| Crystal | Symmetry | Theory | Result | observed |
|---|---|---|---|---|
| Ba2HgGe2 | Cmmm | DFT (r2SCAN) | density 6.35 g/cm³; energy above competing phases 45 meV/atom; cohesive energy 3.07 eV/atom; states at Fermi level 0.59 per eV per atom | - |
| Zr2CN | P4/mmm | r2SCAN+rVV10 | density 6.92 g/cm³; energy above competing phases -3 meV/atom; cohesive energy 7.68 eV/atom; states at Fermi level 0.23 per eV per atom | - |
| Sr2BeN2 | I4/mmm | r2SCAN+rVV10 | density 4.13 g/cm³; energy above competing phases -36 meV/atom; cohesive energy 4.51 eV/atom | - |
| Ir2Al2Ge | P-3m1 | DFT (r2SCAN) | density 10.90 g/cm³; cohesive energy 5.69 eV/atom; states at Fermi level 0.346 per eV per atom | - |
| V2Mo2O11 | C2/m | r2SCAN+rVV10 | density 3.93 g/cm³; energy above competing phases 32 meV/atom; cohesive energy 5.80 eV/atom | - |
| demicheleite-(Cl) (BiSCl) | - | r2SCAN+rVV10 | density 6.32 g/cm³; cohesive energy 3.11 eV/atom | density = 6.04 g/cm³ (298 K, X-ray) |
| YZnGe | P63/mmc | DFT (r2SCAN) | density 6.24 g/cm³; energy above competing phases -68 meV/atom; cohesive energy 3.93 eV/atom; states at Fermi level 0.18 per eV per atom | - |
| MgAgAs | F-43m | DFT (r2SCAN) | density 5.54 g/cm³; energy above competing phases 58 meV/atom; cohesive energy 2.87 eV/atom | - |